{"compound": "Ba₂CaAg₂S₄ (010)", "space_group": "C2/m", "system": "8.1 Å slab", "method": "HSE06", "average nearest-neighbour interatomic distance [angstrom]": 2.624, "separation of the film's two opposite outermost atomic planes [angstrom]": 7.215, "min. internuclear distance [angstrom]": 2.359}
{"compound": "In4Al2N5As", "space_group": "Cm", "system": "neutral N vacancy (next to 4 In), 36-atom cell, from the pure elements", "method": "LDA", "remark": "doubtful: it includes the strain energy of another functional's geometry", "E_f [eV]": 2.15}
{"compound": "CoTe", "space_group": "P4/nmm", "system": "sheet, 4-layer stack", "method": "TASK", "density of states within about 0.2 eV of the Fermi energy [states/eV per atom]": 0.930}
{"compound": "ScRhAs", "space_group": "P6̄2m", "method": "HSE06", "density of states within about 0.2 eV of the Fermi energy [states/eV per atom]": 0.486}
{"compound": "Zr₂Rh₂In", "space_group": "P4/mbm", "method": "r²SCAN", "cell volume per atom [Å³ per atom]": 18.7}
{"compound": "CrN₂ (112̄0)", "space_group": "P6̄m2", "system": "8.0 Å slab", "method": "PBEsol", "calculated Eg [eV]": 0.00}
{"compound": "Ga₄Al₂PSb₂As₃", "space_group": "P1", "method": "PET-OMat-S (machine-learned potential)", "cell volume per atom [Å³ per atom]": 25.2}
{"compound": "HgZnSeTe", "space_group": "P-4m2", "system": "Au substituting for Zn (next to 4 Se), 1 in 8", "method": "AM05", "remark": "doubtful: it includes the strain energy of another functional's geometry", "energy of substitution [eV]": 1.97}
{"compound": "Al₈P₃As₄Sb", "space_group": "Pm", "system": "neutral vacancy on the phosphorus sublattice (V(P)) (site 2 of 3), 64-atom supercell", "method": "TM", "calculated largest energy gap near the Fermi level [eV]": 0.292, "calculated HOMO-LUMO energy gap ΔEHL [eV]": 0.000}
{"compound": "MgZrN₂ (110)", "space_group": "I4₁/amd", "system": "14.1 Å slab", "method": "HSE06", "ionisation energy [eV]": 4.42}
{"compound": "YAl₆", "space_group": "P4/nbm", "system": "zirconium-for-yttrium substitution (Zr(Y)), 1-in-4 replacement", "method": "HSE06", "energy of substitution [eV]": 0.91}
{"compound": "CaMgP2Te3Se3", "space_group": "P1", "method": "SCAN", "remark": "doubtful: it includes the strain energy of another functional's geometry", "mixing enthalpy with respect to R3 CaMgP₂Se₆ and R3 CaMgP₂Te₆ [meV atom⁻¹]": 9.169}
{"compound": "In₂GaAlSe₆ (001)", "space_group": "C2/c", "system": "7.9 Å slab", "method": "r²SCAN", "E_surf [J/m²]": 0.42}
{"compound": "VSb₃Se₈", "space_group": "R3̄m", "method": "r2SCAN+D3(BJ)", "heat of formation [eV per atom]": -0.38}
{"compound": "Zr₂Nb (001)", "space_group": "P4/nmm", "system": "11.3 Å slab", "method": "optB88-vdW", "remark": "doubtful: it includes the strain energy of another functional's geometry", "E_surf [J/m²]": 1.58}
{"compound": "CuPt-ordered GaP₀.₅As₀.₅", "method": "SevenNet-0 (machine-learned potential)", "heat of formation [eV per atom]": -0.39}
{"compound": "MnSi₂ (001)", "space_group": "I4/mmm", "system": "14.6 Å slab", "method": "HSE06", "remark": "doubtful", "work function [eV]": 4.57}
{"compound": "Zr₂N₂S (112̄0)", "space_group": "P3̄m1", "system": "3.6 Å slab", "method": "LDA", "calculated min. direct gap [eV]": 0.895}
{"compound": "CaNb₂O₆", "space_group": "C2/m", "method": "PBEsol", "calculated Eg [eV]": 3.67}
{"compound": "GeAs2Te4", "space_group": "R-3m", "system": "P substituting for Ge, 1 in 4", "method": "optB88-vdW", "remark": "doubtful: it includes the strain energy of another functional's geometry", "energy of substitution [eV]": 1.06}
{"compound": "Hf₄MoC₅", "space_group": "R3̄m", "system": "neutral vacancy on the hafnium sublattice (V(Hf)) (site 2 of 2), pure-element reservoirs, 30-atom supercell", "method": "PET-OMat-S (machine-learned potential)", "E_f [eV]": 8.71}
{"compound": "TiAu", "space_group": "P4/mmm", "method": "r²SCAN", "a [angstrom]": 2.898, "c-axis length [angstrom]": 3.980}
{"compound": "Mg2LaPt2", "space_group": "P4/mmm", "system": "neutral La-on-Mg antisite, 30-atom cell", "method": "r²SCAN", "mean radial displacement of the defect's first coordination shell (positive outward) [angstrom]": 0.136, "max. displacement of host atoms [angstrom]": 0.159}
{"compound": "ZrPdIn₂ (001)", "space_group": "Cmcm", "system": "10.4 Å slab", "method": "HSE06", "work function [eV]": 4.10}